Computed values

Calculations on La2ScFeO6 [No. 123] with MACE-MPA-0 (machine-learned potential) (remark: without LO-TO splitting) yield an ω_max(Γ) of 664 cm⁻¹.

Calculations on Co7Pd3 [No. 156] with PBE yield a magnetic moment of 1.31 μB/atom.

With PBE, we obtain for KBiO2 [No. 166] (under 15 GPa) (remark: without LO-TO splitting) an ω_max(Γ) of 451 cm⁻¹.

Calculations on HfZrTi2N4 [No. 47] ((010) plane strained biaxially by +1.6%) with SevenNet-l3i5 (machine-learned potential) yield an E_strained − E_unstrained of 8.978 meV atom⁻¹ and an average in-plane stress (σ_xx + σ_yy)/2 (tensile > 0) of 8.013 GPa.

With PBEsol, we obtain for Tl3AsSe2S [No. 8] (under 8 GPa) a maximum distance from Se to its first-shell neighbors of 2.403 angstrom and a relative volume change of -16.60 %.

Calculations on Tl2TeCl6 [No. 225] with GLLB-SC yield a calculated band gap E_g of 3.48 eV.

With PBE, we obtain for GaB2N2P [No. 156] (keeping the AlB2N2P lattice) an average electron effective mass of 0.43 m_e.

With LDA, we obtain for cubic antiperovskite Na3OCl (remark: without LO-TO splitting) an ω_max(Γ) of 446 cm⁻¹.

Calculations on Pb2SbI [No. 156] with GW (G₀W₀@PBE) yield a calculated E_g^dir of 0.720 eV.

Calculations on ZrWN2 [No. 187] with MACE-MPA-0 (machine-learned potential) yield a cell volume per atom of 11.1 Å³ per atom.

With PBE+U, we obtain for Cs4CdNi3F12 [No. 166] a magnetic moment of 0.30 μB/atom.

With HSE06, we obtain for LuScO3 [I4/mcm] (on the lattice of BiScO3) a calculated E_g^dir of 3.773 eV.